| compound | system | theory | remark | thermochemical threshold at 0 K [eV] |
|---|---|---|---|---|
| the gas-phase dissociative electron attachment e⁻ + FeCl2(CO)3 → FeCl(CO)3 + Cl⁻ | - | PBE0-D3(BJ)//ωB97X-D3(BJ) | not checked against measurements; a ground state's spin is unsure | -0.80 |
| gas-phase dissociative ionization e⁻ + TaF4(SMe) → TaF3(SMe)⁺ + F + 2 e⁻ | - | PBE0-D3(BJ)//ωB97X-D3(BJ) | not checked against measurements | 12.76 |
| electron-impact ion-pair formation from gas-phase Mo(CO)2(PH3) producing Mo(CO)2⁻ and PH3⁺ | - | ωB97M-V//ωB97X-D3(BJ) | not checked against measurements | 10.52 |
| gas-phase dissociative ionization e⁻ + RuMeCl → RuCl⁺ + CH3 + 2 e⁻ | - | CCSD(T)//ωB97X-D3(BJ) | not checked against measurements; a ground state's spin is unsure | 10.46 |
| electron-attachment-induced cleavage of vapor-phase SnHI into neutral SnH and the atomic iodine anion | - | ωB97M-V//ωB97X-D3(BJ) | not checked against measurements | -0.34 |
| the gas-phase dissociative ionization e⁻ + ZnMe(tBu) → ZnMe⁺ + tBu + 2 e⁻ | - | ωB97M-V//ωB97X-D3(BJ) | not checked against measurements | 9.80 |
| Mn(CO)5 + Cl⁺ + 2e⁻ channel in the electron ionization of gas-phase MnCl(CO)5 | - | PBE0-D3(BJ)//ωB97X-D3(BJ) | not checked against measurements; the double hybrid and the other functionals disagree | 16.03 |
| the gas-phase ion-pair formation e⁻ + CHBr3 → CHBr2⁺ + Br⁻ + e⁻ | - | r²SCAN-D4//ωB97X-D3(BJ) | not checked against measurements | 7.19 |
| gas-phase dissociative electron attachment e⁻ + iPrCp → C5H4⁻ (SMILES [C]1C=CC=C1) + iPr | parent molecule: isopropylcyclopentadienyl radical | B2GP-PLYP-D3(BJ)//ωB97X-D3(BJ) | not checked against measurements | 2.54 |
| gas-phase ion-pair formation e⁻ + dmbd → CH3C(CH2)CCH2⁺ + CH3⁻ + e⁻ | parent molecule: 2,3-dimethyl-1,3-butadiene | ωB97M-V//ωB97X-D3(BJ) | not checked against measurements | 10.98 |
| gas-phase dissociative electron attachment e⁻ + SiF3(dmae) → SiF3 + dmae⁻ | dmae: 2-dimethylaminoethoxo | PBE0-D3(BJ)//ωB97X-D3(BJ) | not checked against measurements | 3.66 |
| gas-phase dissociative ionization e⁻ + InMe2(OCH2CF3) → InMe2⁺ + OCH2CF3 + 2 e⁻ | - | ωB97M-V//ωB97X-D3(BJ) | not checked against measurements | 9.53 |